InGaZnO4 (R3m) with Ta on 25% of the Zn sites (3.1×10²¹ cm⁻³), crystal with Ga and Zn in separate layers, periodic array of neutral dopants, at the undoped r2SCAN lattice, site symmetry m, no spin-orbit coupling by TASK on r2SCAN geometries (remark: not checked against measurements) → computed undoped band-gap energy Eg0 2.669 eV
gaseous CHFBrI, name: bromofluoroiodomethane by ωB97X-D3(BJ) → zero-point energy correction 0.552 eV, lowest harmonic vibrational wavenumber 146 cm⁻¹, highest harmonic vibrational frequency 3183 cm⁻¹
gas-phase reaction ZnH(vinyl) → ZnH + vinyl by CCSD(T)//PBE0-D3(BJ) (remark: not checked against measurements) → bond dissociation enthalpy, ΔH_298 352.5 kJ mol⁻¹
W impurity replacing Hf at the 180° DW on (100) in the polar o-phase (Pca2_1) of Hf0.5Zr0.5O2, with the tetragonal pattern reversed and the polar layers in register, cations ordered in planes that alternate along c, charge +2, defect at (0, 0, 0) of the non-polar parent's cell, one defect per 51 Å² of wall, wall moving with oxygen crossing the cation plane by LDA on r2SCAN+rVV10 geometries (remark: not checked against measurements) → barrier to domain-wall motion in the defect-free reference, same wall area 0.138 eV
alpha-Al2O3 (R-3c), Be on Al's site, charge +3, Be relaxed off the site, no free-carrier scattering, 1e20 defects/cm³, averaged over directions by PBEsol (partly with r2SCAN force constants) + T-matrix and Boltzmann transport (remark: the same calculation in r2SCAN missed its lab check on dopants that give free carriers; the defect's scattering is probably a little low) → phonon thermal conductivity at 300 K with defect-induced force-constant changes but no mass difference 26.2 W/m-K
reaction of TaF5 with HI to form TaF4I and HF in the gas phase by PBE0-D3(BJ)//ωB97X-D3(BJ) (remark: the same calculation in ωB97M-V missed its lab check on transition metals' reaction enthalpies) → 298 K reaction enthalpy 41.7 kJ mol⁻¹
*CCCCC → *CCC + *C2 on the Si-terminated (111) facet of NiSi2 by r2SCAN+rVV10//rev-vdW-DF2 (remark: not checked against measurements) → reaction energy relative to isolated adsorbed species, without coadsorbate interactions 0.51 eV
RuCl4(ad) + SiH3(ad) → RuCl3(ad) + SiH3Cl(ad) on RuSi(110) (CsCl prototype, Ru/Si termination) by RPBE//rev-vdW-DF2 (remark: this method puts whole depositions too far uphill) → reaction energy relative to isolated adsorbed species, without coadsorbate interactions -0.77 eV
amorphous InGaZnO4 quenched at 270 K/ps, In atom (bonded to 6 O; 3.98 Å from the defect) at interstitial H (charge -1; as H on metal; nearest metals Zn at 1.6 Å, Zn at 2.0 Å, In at 2.7 Å, Ga at 2.8 Å and Zn at 3.1 Å) by LAK on r2SCAN geometries (remark: such values missed their lab check, which had only other elements; a learned potential made the glass; usually not the lowest form at this charge; includes a lasting rearrangement of the glass) → quadrupole coupling constant C_Q of ¹¹⁵In -147 MHz
germanium (Fd-3m, cubic), Bi substituting for Ge at an intrinsic stacking fault (ISF) on (111), charge 0, with its carrier, as in a heavily doped crystal by PBEsol on rescaled r2SCAN geometries (VASP) (remark: not checked against measurements) → E_seg at the site nearest the fault plane, negative for binding -0.077 eV
free-standing ZrO2 slab (parent phase: monoclinic P21/c, orientation: (010), cation layers: 2), bare by r2SCAN on r2SCAN+rVV10 geometries (remark: not checked against measurements; it may have no barrier to the lower form; only metastable) → E_surf (mean of both faces) 2.10 J/m2, total energy relative to the bulk m-phase (P21/c) 1753.3 meV per cation, abs. face-to-face vacuum-level offset 0.04 eV
ruthenium (0001) bearing a complete H adlayer in the fcc positions, O atom (bonded to O, and to 2 Ru of the surface) of intact adsorbed O2, coverage 0.99 per nm² by RPBE ΔSCF on r2SCAN+rVV10 geometries (remark: not checked against measurements; at best metastable, as a reacted form is lower; a bond of the surface opens) → XPS chemical shift of O 1s vs. O bonded to 2 H in H2O(g) (adsorbate-free surface work function added) -3.66 eV
a free-standing (101) film of 6 cation layers cut from tetragonal (P42/nmc) Hf0.5Zr0.5O2, indexed on a 3.6 × 3.6 × 5.2 Å cell, Hf and Zr in alternate planes, bare, doped with 1 La for Hf and 1 interstitial H per 45 Å² cell, dopants in the outermost cation layer by one-shot HSE06 on r2SCAN+rVV10 orbitals and geometries (remark: the same calculation in r2SCAN+rVV10 missed its lab check; the doped film is only metastable with the dopants in the middle) → segregation energy relative to the film center (negative if favorable) -2.577 eV per La
one adsorbed Ru atom on a (111)-oriented Rh substrate compressed by 1.5% along both in-plane directions by transition-state theory on RPBE with PBEsol's prefactor (remark: not checked against measurements; only a scale, as the barrier is under 3 kT) → per-path rate constant for hopping in the lowest-barrier direction at 400 °C 1.7e+11 s⁻¹
a-SiO2 slab with 4.1 surface OH per nm², reaction Ru(acac)2(CO)2 → Ru(acac)2(CO)* + CO (Ru(acac)2(CO)2 = bis(acetylacetonato)dicarbonylruthenium) at a full inhibitor layer of (dimethylamino)trimethylsilane (bound by SiMe3(NMe2) + H* → SiC3H9* + C2H7N; 2.8 per nm²), less one molecule per cell,, 1.45 nm² cell by HSE06-D3(BJ)//r2SCAN+rVV10 (remark: not checked against measurements; one patch of a glass that a learned potential made; the slab has a lower form) → ΔE_rxn (separated reactants → adsorbed products) 0.75 eV, overall reaction energy, separated reactants to separated products 0.90 eV
surface reaction BH2Br_ads → BHBr_ads + H_ads on single-crystal Mo(110) by optB88-vdW//rev-vdW-DF2 (remark: not checked against measurements) → reaction energy relative to isolated adsorbed species, without coadsorbate interactions 0.02 eV
silicon atom replacing hafnium in a free-standing 1T-HfS2 monolayer by rev-vdW-DF2 (remark: a lower bound, as the guest's own compounds aren't counted; not checked against measurements) → E_form of the neutral defect, Hf-rich, Si reference: diamond-structure bulk 3.94 eV, E_form of the neutral defect, S-rich, Si reference: diamond-structure bulk -0.78 eV
CH3CH2CH2CH adsorbed on Al/Sc-terminated Al3Sc(111) by rev-vdW-DF2 → net Bader charge of the adsorbate -1.36 e, ΔΦ_ads at an area of 1.16 nm² per adsorbate -0.40 eV, largest harmonic frequency of the adsorbed species 3012 cm⁻¹
amorphous Si3N4 with 4.3 NH2 and 4.3 NH per 100 Å² of surface, reaction Ru(PhEt)(Et-chd) → Ru(PhEt)* + Et-chd (Ru(PhEt)(Et-chd) = (1-ethyl-1,4-cyclohexadiene)(ethylbenzene)ruthenium) at a full inhibitor layer of acetylacetone (enol) (bound by Hacac + NH2* → C5H7O2* + NH3; 3.4 per nm²), 1.16 nm² cell by rev-vdW-DF2//r2SCAN+rVV10 (remark: not checked against measurements; crowded by its periodic images; from a constrained structure, not a true saddle; its edge-sharing tetrahedra may be unusually reactive; one patch of a glass that a learned potential made; the slab has a lower form) → activation barrier relative to the adsorbed state 5.79 eV
4H-SiC(0001) with single-bilayer steps and hydrogen passivation everywhere but the reaction site, reaction SiCl2(g) + CH3* → CH2(SiHCl2)* (insertion in a surface bond) at a surface C atom at a step's edge, a neighbouring C bears H, 2.62 nm² cell by ωB97M-V//r2SCAN+rVV10 (remark: not checked against measurements) → E_ads before reaction (negative = bound) -0.43 eV, reaction energy from separated reactants to product -1.46 eV
polar orthorhombic (Pca21) HfO2 with Er on 6.25% of the cation sites and compensating vacancies on 1.56% of the O sites, (001) film at +2% biaxial strain, one quasi-random Hf30Er2O63 cell by r2SCAN+rVV10 → effective coordination number around Er 6.3, mean bond distance of Er to its bonded neighbours 2.263 Å, effective coordination number around Hf 6.5, mean bond distance of Hf to its bonded neighbours 2.140 Å, effective coordination number around O 3.3, mean bond distance of O to its bonded neighbours 2.145 Å
unsupported (112) nanosheet comprising 8 cationic layers of t-Hf0.5Zr0.5O2 (P42/nmc), indexed on a 3.6 × 3.6 × 5.2 Å cell, Hf and Zr in alternate planes, with 3 × (O replaced by NH) on each face per 37 Å² cell by r2SCAN+rVV10 (remark: not checked against measurements; rough, as the bare film leaves this phase) → total-energy change per substitution of NH for O on the bare film, with uptake of NH3 and release of H2O (negative when energetically favoured) 1.005 eV
the gas-phase abstraction SiH4 + O → SiH3 + OH by transition-state theory with Eckart tunneling on PBE0-D3(BJ)//ωB97X-D3(BJ) (remark: a structure keeps a stray imaginary mode) → log₁₀[k∞(100 °C)/(cm³ molec⁻¹ s⁻¹)] -9.5, log₁₀[k∞(200 °C)/(cm³ molec⁻¹ s⁻¹)] -9.6, log₁₀[k∞(300 °C)/(cm³ molec⁻¹ s⁻¹)] -9.7, log₁₀[k∞(400 °C)/(cm³ molec⁻¹ s⁻¹)] -9.7
monoclinic HfO2 (P21/c), interstitial Au, net spin 0 μB at charge +3 and 1 μB at charge +2 by r2SCAN (remark: one charge is never the lowest (negative U); such barriers missed their lab check, and real ones can be far lower) → Eb (Marcus), electron capture, q = +3 0.75 eV
first transition state in the aqueous cleavage of the Si-Si bond of SiH2-SiH2 in the ring SiH2(SiH2)5 (a cluster model of amorphous silicon) by water, 3 further explicit waters, in pure water, associative path; at this point: Si-O forms and 2 H transfers by ωB97M-V/SMD//B3LYP-D4 → Si–Si(leaving group) Wiberg bond index 0.95, intrinsic atomic orbital partial charge on the central silicon atom 0.53 e, IAO charge q(Si) of the leaving atom 0.16 e, Wiberg bond index (WBI) for the incipient Si–O bond 0.37
gas-phase dissociative ionization e⁻ + TaF5(NCMe) → TaF5 + MeCN⁺ + 2 e⁻, NCMe: acetonitrile by B2GP-PLYP-D3(BJ)//ωB97X-D3(BJ) (remark: not checked against measurements) → thermochemical threshold Eth(0 K) 13.10 eV
the gas-phase dissociation Ta(NEtMe) → Ta + NEtMe by ωB97M-V//ωB97X-D3(BJ) (remark: not checked against measurements; an atom's spin-orbit lowering may be too small) → D_0 3.36 eV
reaction of the F⁻ anion with SiF3–OSiH3 (model compound for SiO2) that cleaves the Si–O linkage in water, 3 further explicit waters, etchant at 1 mol/L, associative path by ωB97M-V/SMD//B3LYP-D4 (remark: this method missed its lab check; no saddle was found, so a constrained structure stands in for it; in ωB97M-V/SMD it lies below a neighboring minimum, so is no barrier from that side) → Gibbs free energy change at 25 °C from the separated reactants to transition state 1 (Si-F bond-forming step) 27.0 kJ mol⁻¹
copper (Fm-3m, cubic), unsupported (111) film with a thickness of 1.24 nm, made, 6 atomic layers, with 9 O atoms/nm² adsorbed in an ordered layer on the top face by RPBE on rescaled r2SCAN geometries (remark: this method missed its lab check on elements' work functions) → average work function of the top and bottom surfaces 5.52 eV
the bcc Mo(110) / 15 atomic planes of N-terminated rock-salt TiN(111) / bcc Mo(110) junction, listed from the bottom up, matched at 10:9:10 surface cells, strained by up to 0.9%, close-packed rows parallel by PBEsol + Landauer transport (remark: the same calculation in r2SCAN missed its lab check on sharp joins of pure metals; an idealized interface) → resistance–area product (RA) 2.15 fΩ m², mean electron reflectance 71.9 %, areal Landauer conductance 0.3350 ×10¹⁵ S/m²
IrF* → Ir* + F* on Si-precovered Ir(111) (16.5 Si/nm²), 1.03 nm² cell by r2SCAN+rVV10//rev-vdW-DF2 (remark: this method puts whole depositions too far uphill; the surface itself rearranges; the layer rearranges into a lower form than its reference; the layer has a lower arrangement that the search missed; the layer is metastable) → reaction energy relative to isolated adsorbed species, without coadsorbate interactions -1.46 eV
Sb substituting for Si at the (101) twin boundary in C54 TiSi2, one solute atom per 0.80 nm², with a the shortest axis and c the longest by RPBE (remark: not checked against measurements) → Rice-Wang strengthening energy per solute atom (positive = strengthening, negative = embrittling), solute in its most stable site on either fracture surface -1.97 eV